Computed values

## monoclinic ZnSiO3 pyroxene
r2SCAN results
bulk modulus: 87 GPa
measured: bulk modulus = 75 GPa (clinopyroxene HT-C2/c)

## NbV3(PO4)6 [P1]
r²SCAN+U results
bulk modulus: 58 GPa